Computed values

DFT (r2SCAN) run on LiPN2 (space group I-42d) (remark: doubtful: it includes the strain energy of another functional's geometry) finished: formation energy per atom = -0.91 eV atom⁻¹